First-principles data

(110) VMo surface [Fd$\bar{3}$m], 8.6 Å thick by DFT (r2SCAN) => mean distance to the nearest neighbour 2.577 Å, distance between the film's outermost nuclei 6.368 Å, shortest distance between two atoms 2.570 Å
Pd2Ge [I4/mmm], Ga substituting for Ge, 1 in 8 by DFT (r2SCAN) => substitution energy -0.26 eV